We ran DFT (PBE) on Ag (silver) (remark: doubtful) and found that its density of states within about 0.2 eV of the Fermi level is 0.263 states/eV per atom and its mean Fermi velocity is 14.19 10⁵ m/s.